Computed values

PBE run on CdSn2O3 (C2/m), (100) surface, 9.1 Å film finished: surface energy σ = 0.43 J m⁻²
r2SCAN run on Zn2Hg2CdTe5 (No. 44), (010) surface plane, 8.9 Å thick finished: ionisation energy = 5.24 eV
r2SCAN run on pyrite-type nickel disulphide finished: density of states N(E) averaged over approximately EF ± 0.4 eV = 0.695 states/eV per atom
PBEsol run on RuGe (No. 221), (110) surface plane, 17.0 Å thick finished: surface energy σ = 1.55 J m⁻²
rVV10 run on Ru2TaTi (No. 123), (110) surface plane, 8.7 Å thick finished: electron work function = 4.82 eV
PBEsol run on L12 Au3Pt (remark: doubtful) finished: density of states N(E) averaged over approximately EF ± 0.4 eV = 0.439 states/eV per atom, enthalpy of mixing ΔH_mix with respect to pure Fm-3m platinum and Fm-3m gold = 49.50 meV atom⁻¹
rSCAN run on Zn4SeS3 (No. 215) finished: cell volume per atom = 20.2 Å^3/atom
r2SCAN+D3(BJ) run on t-zirconium oxide, (101) surface plane, 5.9 Å thick finished: EA = 2.78 eV; vs measured: ZrO2 (phase not stated): electron affinity 2.5 eV
r2SCAN run on BeZrB (P-6m2), (11-20) surface, 5.1 Å film finished: density of states N(E) averaged over approximately EF ± 0.2 eV = 0.403 states/eV per atom
PET-OMat-S (machine-learned potential) run on Sr4As2O (I4/mmm), Sb substituting for As, 1 in 10 finished: energy of substitution = 0.16 eV
LDA run on MnS (manganese monosulfide) (No. 225) finished: density of states N(E) averaged over approximately EF ± 0.2 eV = 0.779 states/eV per atom, mean magnitude of the group velocity on the Fermi surface = 5.649 10⁵ m/s, near-EF spin polarization = -28.41 %, maximum local spin moment = 3.183 μB; vs measured: MnS (α, Fm-3m): ordered moment 5 μB (for Mn, low temperature, neutron diffraction)
PBE+D3(BJ) run on alpha-platinum(IV) oxide (No. 164), atomically thin sheet, 2-layer finished: electron effective mass = 1.11 mₑ